Within PBEsol, LaAgOS (space group #129) is found to have a heat of formation of -2.05 eV/atom.
Ge3Si3N8 (space group Pm) was studied in PBEsol+D3, where its volume equals 11.5 A^3/atom.
Li2BaSrB6S12 (space group P1) was studied in r2SCAN (remark: doubtful: it includes the strain energy of another functional's geometry), where its heat of formation equals -1.07 eV/atom.
The (11-20) face of RhF3 (space group #167) (slab thickness = 9.8 Å) was studied in BLYP (remark: doubtful: it includes the strain energy of another functional's geometry), where its specific surface energy equals 1.07 J/m².
Within SevenNet-l3i5 (machine-learned potential), AuSn2Sb2 (space group #41) is found to have a frequency of the lowest Γ-point optical mode (negative values denote imaginary frequencies) of 15.81 cm^-1.
The (100) face of TiPdAlAs (space group #31) (slab thickness = 3.6 Å) was studied in PBE, where its ionization potential (IP) equals 4.22 eV.
Within revPBE+D3, Cd5S3Se2 (space group #160) (remark: doubtful: it includes the strain energy of another functional's geometry) is found to have a heat of formation of -0.68 eV/atom.
Within PBE, the (11-20) face of CrNbC2 (space group #187) (slab thickness = 4.4 Å) (remark: doubtful) is found to have a mean NN distance of 1.978 Å, a film thickness (nucleus to nucleus) of 2.940 Å and a minimum distance between any two atoms of 1.892 Å.